{"formula": "L21 Fe2NbGa", "xc": "r²SCAN+rVV10", "largest local moment [Bohr magnetons]": 2.16, "spontaneous magnetization [T]": 0.00, "absolute value of the spin polarization at EF [%]": 0.00, "magnetic energy difference ΔE = E_other − EFM (lowest-energy other order) [meV per magnetic atom]": -71.9}
{"formula": "OsIr2", "sg": "P3112", "case": "(11-21) surface", "xc": "r²SCAN+rVV10", "E_vac − EF [eV]": 5.5}
{"formula": "La4Y2Cu3P3O6", "sg": "Cmcm, orthorhombic", "xc": "the study of doping limits (r²SCAN, against HSE06's band edges)", "EF − EV at the p-type doping limit [eV]": -0.84, "EC − EF at the n-type doping limit [eV]": 0.52}
{"formula": "NaTi2W4Bi2", "sg": "I4/mmm", "xc": "r²SCAN", "remark": "with spin-orbit coupling", "ΔE vs. competing phases [meV atom⁻¹]": 122}
{"formula": "Ba2Nb7O6N4", "sg": "I4/mmm, tetragonal", "xc": "r²SCAN", "calculated electronic band gap [eV]": 0.0}
{"formula": "AgZnBeAlTe4", "sg": "I-4, tetragonal", "xc": "derived from a search for surface states (r²SCAN+rVV10)", "remark": "may differ on a face or cut of like energy", "surface-to-bulk band gap ratio (semilocal DFT) [%]": 90}
{"formula": "Pb3Se2S", "sg": "Pnma, orthorhombic", "xc": "r²SCAN+rVV10", "ΔHf [eV atom⁻¹]": -0.7}
{"formula": "K-Sr-Mg-Sn compound KSrMg2Sn2", "sg": "P4/nmm, tetragonal", "xc": "r²SCAN+rVV10", "density [g/cm3]": 3.67, "ΔE vs. competing phases [meV atom⁻¹]": 0, "E_coh [eV atom⁻¹]": 2.71, "total DOS at the Fermi energy [per eV per atom]": 0.33}
{"formula": "Ag2ZnGeSe4", "sg": "I-42m", "xc": "HSE06 with spin-orbit coupling", "ΔEg (smallest vertical gap minus band gap, HSE06 with SOC) [eV]": 0.00, "SOC-induced band gap narrowing (HSE06) [eV]": 0.10}
{"formula": "zirconium aluminum silicide Zr2Al3Si", "sg": "P63/mmc, hexagonal", "xc": "r²SCAN", "magnetic moment [μB/atom]": 0.0}
{"formula": "thallium indium phosphide TlInP2", "sg": "I-42d, tetragonal", "xc": "r²SCAN+rVV10", "shear modulus μ [GPa]": 30, "modulus of elasticity [GPa]": 79}
{"formula": "palladium hafnium sulfide PdHfS2", "sg": "P3m1, trigonal", "xc": "r²SCAN+rVV10", "magnetic moment [μB/atom]": 0.0}
{"formula": "CsSc2Zr14Ga4Si10Sb2", "sg": "Cmmm, orthorhombic", "xc": "r²SCAN", "shear modulus μ [GPa]": 61, "modulus of elasticity [GPa]": 152}
{"formula": "beryllium aluminum oxide BeAl2O4", "sg": "Fd-3m, cubic", "lab value": "BeAl2O4 (chrysoberyl, Pnma): density 3.7 g/cm³ (from specific gravity)", "xc": "r²SCAN", "density [g/cm3]": 3.71, "E_coh [eV atom⁻¹]": 6.37}
{"formula": "calcium mercury nitride Ca2Hg2N", "sg": "R-3m, rhombohedral", "xc": "r²SCAN+rVV10", "density [g/cm3]": 7.51, "ΔE vs. competing phases [meV atom⁻¹]": -33, "E_coh [eV atom⁻¹]": 2.88, "total DOS at the Fermi energy [per eV per atom]": 0.30}
{"formula": "Ga5Al3GeO14", "sg": "C2/m", "xc": "DD-r²SCANH with spin-orbit coupling", "energy by which the lowest direct gap exceeds the band gap with the DD-r2SCANH functional [eV]": 0.06}
{"formula": "barium ruthenium oxide Ba10Ru2O13", "sg": "Cmmm, orthorhombic", "xc": "r²SCAN", "largest local moment [Bohr magnetons]": 1.33, "spontaneous magnetization [T]": 0.00, "absolute value of the spin polarization at EF [%]": 0.00, "magnetic energy difference ΔE = E_other − EFM (lowest-energy other order) [meV per magnetic atom]": -40.5}
{"formula": "Mg-V-Pt compound MgVPt6", "sg": "Fm-3m, cubic", "xc": "r²SCAN", "bulk modulus [GPa]": 235}
{"formula": "yttrium molybdenum oxide Y3MoO7", "sg": "C2221, orthorhombic", "case": "neutral Mo vacancy (VMo), Mo-rich", "xc": "r²SCAN+U", "defect formation energy [eV]": 6.6}
{"formula": "vanadium technetium oxide VTcO3", "sg": "R32, rhombohedral", "xc": "r²SCAN+U", "magnetic moment [μB/atom]": 0.0}
{"formula": "ruthenium rhodium germanide Ru2RhGe3", "sg": "P212121, orthorhombic", "xc": "r²SCAN", "ΔHf [eV atom⁻¹]": -0.3}
{"formula": "RbKCuVSe4", "sg": "P2/c, monoclinic", "xc": "r²SCAN+rVV10", "density [g/cm3]": 4.28, "ΔE vs. competing phases [meV atom⁻¹]": 40, "E_coh [eV atom⁻¹]": 3.72}
{"formula": "(100)-oriented CaTaAsO6 surface", "sg": "Pna21, orthorhombic", "xc": "r²SCAN", "E_surf [J m⁻²]": 1.1}
{"formula": "Sc2TaC2Br", "sg": "P63/mmc, hexagonal", "xc": "r²SCAN", "degree of elongation of the equilibrium particle shape": 1, "ΔEf (5 nm particle) [eV atom⁻¹]": -0.931}